compound & symmetry & method & PBEsol gap of the bands other than f, at the valence in the Hubbard-I limit [eV] \\
\hline
potassium ytterbium oxide KYbO$_{2}$ & R$\bar{3}$m, No. 166 & PBEsol & 3.9 \\
ytterbium iron germanide YbFe$_{4}$Ge$_{2}$ & P4$_{2}$/mnm, No. 136 & PBEsol & 0.0 \\
A-type Eu2O3 & P-3m1 & PBEsol & 3.9 \\
ytterbium beryllium germanide YbBeGe & P4/nmm, No. 129 & PBEsol & 0.0 \\
cerium nickel arsenide CeNiAs & P$\bar{6}$m2, No. 187 & PBEsol & 0.0 \\
C15 EuIr$_{2}$ & - & PBEsol & 0.0 \\